Relaxed structures from a DFT study of one Se atom on free-standing monolayer h-BN with a four-atom hole (one N and its three neighbours) whose 6 rim atoms are replaced by O

They can include metastable forms, forms that only their symmetry keeps from distorting, and reference structures, such as a clean host or a free molecule. Many lattices were held, and may come from another functional. Learned potentials proposed many of the starting structures, and made any amorphous part.

A sheet (33 B, 29 N, 6 O and 1 Se atoms), relaxed in r2SCAN+rVV10:
69
Lattice="14.9898 0 0 -7.4949 12.9816 0 0 0 14" pbc="T T F"
O -1.212 2.253 5.803
O 1.196 2.252 5.811
B -0.005 2.917 5.832
N 7.493 0.004 5.942
B 3.708 0.67 5.876
B 6.237 0.72 5.914
N 3.68 2.126 5.865
N 11.298 2.139 5.935
N 6.227 2.161 5.902
N 8.755 2.164 5.936
B 2.431 2.877 5.85
B 4.954 2.862 5.885
B 7.489 2.883 5.913
B 10.022 2.872 5.922
B 12.551 2.886 5.881
N -2.494 4.329 5.883
N 2.486 4.324 5.878
N 4.983 4.314 5.892
N 7.491 4.327 5.902
N 9.998 4.32 5.897
N -0.004 4.354 5.873
B 3.739 5.042 5.898
B 6.239 5.048 5.904
B 11.243 5.048 5.898
B -1.253 5.064 5.885
B 1.247 5.06 5.888
B 8.742 5.051 5.901
N -1.251 6.5 5.904
N 1.248 6.498 5.914
N 3.746 6.488 5.923
N 6.248 6.503 5.92
N 8.737 6.504 5.905
N 11.239 6.492 5.905
B -2.5 7.213 5.912
B -0.001 7.217 5.92
B 2.497 7.21 5.932
B 4.995 7.214 5.94
B 9.99 7.218 5.907
B 7.493 7.251 5.919
N -4.994 8.662 5.909
N -2.493 8.651 5.922
N 0.001 8.656 5.944
N 7.496 8.722 5.934
B -3.737 9.368 5.914
B -1.246 9.375 5.936
B 8.77 9.432 5.909
O -6.147 10.812 5.879
N -3.724 10.804 5.91
N -1.242 10.817 5.939
B -4.969 11.522 5.885
B -2.487 11.534 5.917
O -4.945 12.895 5.864
N -2.505 12.976 5.902
B 8.744 0.724 5.963
N 2.492 8.65 5.959
N 4.993 8.659 5.979
B 1.247 9.375 5.964
B 3.736 9.363 5.991
B 6.225 9.418 5.99
N 1.245 10.819 5.982
N 3.723 10.804 6.035
B 0 11.542 5.956
B 2.486 11.536 6.022
N 2.502 12.979 6.015
B 11.237 0.711 6.101
O 6.152 10.801 6.056
B 4.974 11.469 6.162
O 4.965 12.911 6.201
Se 12.685 0.076 8.197

A sheet (33 B, 29 N, 6 O and 1 Se atoms, net moment 2 μB), relaxed in r2SCAN+rVV10:
69
Lattice="14.9898 0 0 -7.4949 12.9816 0 0 0 14" pbc="T T F"
B 3.712 0.674 5.821
B 8.77 9.434 5.828
O -6.144 10.815 5.754
N -3.722 10.806 5.838
B -4.964 11.522 5.787
O -4.941 12.898 5.755
N -2.504 12.978 5.847
N 7.495 0.005 5.889
B 6.24 0.722 5.871
B 8.749 0.722 5.9
B 11.278 0.674 5.91
N 3.684 2.129 5.862
N 11.304 2.13 5.904
N 6.231 2.164 5.876
N 8.758 2.164 5.896
O -1.203 2.256 5.889
O 1.202 2.254 5.91
B -0.003 2.922 5.91
B 2.437 2.881 5.893
B 4.959 2.866 5.878
B 7.495 2.885 5.889
B 10.03 2.866 5.901
B 12.552 2.881 5.904
N -2.491 4.328 5.914
N 2.49 4.327 5.911
N 4.987 4.318 5.895
N 7.495 4.33 5.892
N 10.002 4.318 5.9
N 0 4.358 5.925
B 3.743 5.047 5.907
B 11.246 5.047 5.906
B -1.251 5.064 5.921
B 1.25 5.064 5.924
B 6.243 5.052 5.896
B 8.746 5.053 5.893
N -3.75 6.492 5.9
N -1.251 6.501 5.919
N 1.25 6.5 5.929
N 3.749 6.492 5.917
N 6.251 6.507 5.899
N 8.738 6.507 5.885
B -2.5 7.214 5.904
B 0 7.218 5.923
B 2.499 7.214 5.926
B 4.998 7.22 5.91
B 9.992 7.22 5.882
B 7.495 7.258 5.886
N -4.994 8.665 5.855
N -2.493 8.652 5.89
N 0 8.657 5.917
N 2.493 8.652 5.928
N 4.994 8.665 5.916
N 7.495 8.73 5.873
B -3.736 9.37 5.86
B -1.247 9.376 5.898
B 1.246 9.376 5.921
B 3.736 9.37 5.926
B 6.221 9.434 5.907
N -1.242 10.818 5.883
N 1.242 10.818 5.913
N 3.723 10.806 5.925
O 6.146 10.818 5.935
B -2.486 11.536 5.856
B 0 11.543 5.896
B 2.485 11.537 5.917
B 4.964 11.526 5.925
O 4.942 12.899 5.91
N 2.503 12.978 5.912
Se -7.112 12.8 8.246

A sheet (33 B, 29 N, 6 O and 1 Se atoms), relaxed in r2SCAN+rVV10:
69
Lattice="14.9898 0 0 -7.4949 12.9816 0 0 0 14" pbc="T T F"
B -0.001 2.921 5.846
N -2.491 4.327 5.848
N -0.001 4.357 5.824
B -1.251 5.064 5.824
B 1.25 5.064 5.827
N -1.251 6.5 5.807
N 1.25 6.5 5.812
B -2.499 7.213 5.829
B -0.001 7.217 5.802
B 2.498 7.213 5.836
N -2.491 8.651 5.825
N -0.001 8.656 5.8
N 2.49 8.651 5.834
B -1.246 9.376 5.815
B 1.244 9.376 5.82
N -1.242 10.817 5.831
N 1.241 10.817 5.837
B -0.001 11.543 5.84
N 7.494 0.004 5.862
B 3.714 0.676 5.901
B 6.24 0.722 5.877
B 8.748 0.722 5.88
B 11.275 0.675 5.907
N 3.685 2.13 5.888
N 11.304 2.13 5.89
N 6.231 2.162 5.896
N 8.758 2.162 5.897
O -1.203 2.254 5.857
O 1.202 2.254 5.857
B 2.436 2.88 5.867
B 4.959 2.864 5.894
B 7.494 2.882 5.909
B 10.03 2.864 5.894
B 12.553 2.88 5.867
N 2.49 4.327 5.852
N 4.985 4.315 5.898
N 7.494 4.326 5.934
N 10.003 4.315 5.895
B 3.742 5.045 5.874
B 6.24 5.044 5.931
B 8.748 5.044 5.929
B 11.246 5.045 5.869
N 3.749 6.491 5.87
N 11.24 6.491 5.861
B 4.994 7.217 5.925
B 9.994 7.217 5.918
N -4.987 8.663 5.923
N 4.986 8.662 5.932
B -3.731 9.37 5.878
B 3.729 9.37 5.887
N -3.721 10.807 5.895
N 3.719 10.807 5.904
B -4.958 11.532 5.944
B -2.484 11.537 5.867
B 2.483 11.536 5.875
O -4.94 12.902 5.934
O 4.939 12.902 5.941
N -2.503 12.978 5.88
N 2.502 12.978 5.886
N 6.246 6.499 5.96
N 8.743 6.499 5.955
O -6.139 10.824 5.994
O 6.138 10.824 6.001
B 4.957 11.532 5.951
B 7.494 7.208 6.07
B 6.176 9.456 6.076
B 8.813 9.456 6.071
N 7.495 8.73 6.154
Se 7.499 8.739 8.2

A sheet (33 B, 29 N, 6 O and 1 Se atoms, net moment 2 μB), relaxed in r2SCAN+rVV10:
69
Lattice="14.9898 0 0 -7.4949 12.9816 0 0 0 14" pbc="T T F"
B 3.708 0.673 5.827
B 8.765 9.433 5.837
O -6.148 10.814 5.767
B -4.969 11.522 5.8
O -4.945 12.897 5.76
N 7.49 0.004 5.898
B 6.235 0.722 5.879
B 8.745 0.722 5.901
B 11.274 0.674 5.903
N 3.679 2.129 5.862
N 11.3 2.13 5.898
N 6.226 2.163 5.874
N 8.753 2.163 5.891
O -1.207 2.255 5.896
O 1.196 2.252 5.92
B -0.007 2.922 5.914
B 2.433 2.88 5.895
B 4.954 2.865 5.874
B 7.49 2.884 5.883
B 10.025 2.865 5.895
B 12.547 2.88 5.903
N -2.496 4.328 5.912
N 2.485 4.327 5.907
N 4.982 4.317 5.887
N 7.49 4.329 5.883
N 9.997 4.318 5.894
N -0.005 4.358 5.923
B 3.738 5.046 5.901
B 11.241 5.046 5.905
B -1.256 5.064 5.922
B 1.246 5.064 5.923
B 6.238 5.052 5.887
B 8.741 5.052 5.887
N -1.256 6.5 5.927
N 1.246 6.5 5.933
N 3.744 6.492 5.912
N 6.246 6.507 5.891
N 8.734 6.507 5.883
N 11.235 6.492 5.906
B -2.505 7.213 5.916
B -0.005 7.217 5.934
B 2.495 7.213 5.928
B 4.993 7.22 5.905
B 9.987 7.22 5.888
B 7.49 7.257 5.882
N -4.999 8.664 5.87
N -2.498 8.652 5.91
N -0.005 8.656 5.935
N 2.488 8.652 5.936
N 4.99 8.665 5.914
N 7.49 8.73 5.872
B -3.741 9.369 5.881
B -1.251 9.376 5.919
B 1.241 9.376 5.935
B 3.731 9.37 5.928
B 6.216 9.434 5.903
N -3.727 10.805 5.861
N -1.247 10.817 5.906
N 1.237 10.818 5.927
N 3.718 10.806 5.927
O 6.141 10.818 5.926
B -2.49 11.535 5.876
B -0.005 11.543 5.912
B 2.48 11.536 5.923
B 4.96 11.526 5.918
O 4.938 12.898 5.897
N -2.508 12.977 5.859
N 2.499 12.978 5.912
Se -7.247 12.842 8.24

A sheet (33 B, 29 N, 6 O and 1 Se atoms, net moment 2 μB), relaxed in r2SCAN+rVV10:
69
Lattice="14.9898 0 0 -7.4949 12.9816 0 0 0 14" pbc="T T F"
O -6.142 10.819 5.746
O -4.939 12.903 5.747
B 3.713 0.677 5.822
N -4.993 8.668 5.846
B 8.771 9.438 5.817
N -3.721 10.81 5.842
B -4.963 11.526 5.783
N 4.993 0 5.854
N 7.496 0.008 5.897
N 10 0 5.916
B 6.241 0.726 5.876
B 8.751 0.726 5.902
B 11.28 0.678 5.913
N 3.685 2.133 5.864
N 11.305 2.134 5.905
N 6.232 2.168 5.873
N 8.76 2.168 5.891
O -1.201 2.26 5.907
O 1.203 2.258 5.934
B -0.001 2.926 5.927
B 2.439 2.884 5.903
B 4.96 2.869 5.873
B 7.496 2.888 5.879
B 10.031 2.87 5.895
B 12.553 2.885 5.909
N -2.49 4.332 5.911
N 2.491 4.331 5.912
N 4.988 4.322 5.883
N 7.496 4.334 5.874
N 10.003 4.322 5.885
N 0.001 4.362 5.931
B -1.25 5.068 5.922
B 1.252 5.068 5.928
B 3.744 5.05 5.9
B 6.244 5.056 5.878
B 8.747 5.056 5.874
B 11.247 5.051 5.895
N -3.748 6.496 5.886
N -1.249 6.505 5.92
N 1.252 6.504 5.931
N 3.751 6.496 5.908
N 6.252 6.511 5.88
N 8.74 6.511 5.865
B -2.499 7.218 5.898
B 0.001 7.221 5.927
B 2.501 7.217 5.925
B 5 7.224 5.897
B 9.993 7.224 5.866
B 7.496 7.261 5.867
N -2.492 8.656 5.888
N 0.001 8.661 5.923
N 2.494 8.656 5.931
N 4.996 8.669 5.908
N 7.496 8.734 5.857
B -3.735 9.374 5.859
B -1.245 9.38 5.903
B 1.247 9.38 5.928
B 3.738 9.374 5.924
B 6.223 9.438 5.897
N -1.241 10.822 5.894
N 1.243 10.822 5.923
N 3.724 10.81 5.927
O 6.147 10.822 5.928
B -2.485 11.54 5.864
B 0.001 11.547 5.906
B 2.487 11.54 5.924
B 4.966 11.529 5.924
O 4.944 12.902 5.913
Se -7.109 12.91 8.253
